Calculated properties

1. hexagonal gallium(III) nitride, Li_{Ga}–Vac_{N}, charge 0, spin 1/2, about Cs symmetry, nucleus: Ga with 4 N at 1.93 to 1.98 Å, 3.09 Å from the atom with the most spin, mean of 2 alike: DD-PBE0 on HSE06 geometries (remark: this charge is never the stable one; rough, as it's sensitive to the k-mesh; the isotropic part lacks core polarization) isotropic hyperfine parameter a(⁶⁹Ga) 29.8 MHz, b(⁶⁹Ga) (axial hf term, A∥ = a + 2b) 2.22 MHz
2. monoclinic gallia, Fe_{Ga}, charge -1, spin 2, on the Ga site with 6 O at a mean 2.00 Å, about Cs symmetry, nucleus: Ga with 6 O at 1.89 to 2.11 Å, 3.04 Å from the atom with the most spin, mean of 2 alike: r2SCAN on HSE06 geometries (remark: rough, as it's sensitive to the k-mesh; the isotropic part lacks core polarization; in a test radical the isotropic part was over 25% off the all-electron value) isotropic hyperfine parameter a(⁶⁹Ga) -25.6 MHz, b(⁶⁹Ga) (axial hf term, A∥ = a + 2b) 0.59 MHz
3. zinc-blende GaP (space group F-43m), N on P's site next to interstitial H, charge 0, spin 1/2, about C3v symmetry, nucleus: Ga with 1 H at 2.12 Å and 3 P at 2.33 Å, with the most spin: r2SCAN on HSE06 geometries (remark: the isotropic part lacks core polarization; in a test radical the isotropic part was over 25% off the all-electron value) isotropic hyperfine parameter a(⁶⁹Ga) 1062 MHz, b(⁶⁹Ga) (axial hf term, A∥ = a + 2b) 110 MHz
4. α-quartz silicon dioxide (space group P3_221), Ga_{Si}–S_{O}, charge 0, spin 1/2, about C1 symmetry, nucleus: Ga with 3 O at 1.76 to 1.79 Å and 1 S at 2.34 Å, part of the defect, 2.34 Å from the atom with the most spin: DD-PBE0 on HSE06 geometries (remark: the isotropic part lacks core polarization) isotropic hyperfine parameter a(⁶⁹Ga) -40.1 MHz, b(⁶⁹Ga) (axial hf term, A∥ = a + 2b) -2.03 MHz